Computed values

| formula | system | theory | remark | quadrupole coupling C_Q of ⁷¹Ga [MHz] |
|---|---|---|---|---|
| am-InGaZnO4 | Ga atom (bonded to 4 O; 3.81 Å from the defect) at an O vacancy (charge 0; the missing O was bonded to 2 Ga and 1 Zn; nearest metals Ga at 2.3 Å, Zn at 2.7 Å, Ga at 3.1 Å, Ga at 3.2 Å and Zn at 3.5 Å) | HSE06 on r2SCAN geometries | such values missed their lab check; a learned potential made the glass; includes a lasting rearrangement of the glass | 11.8 |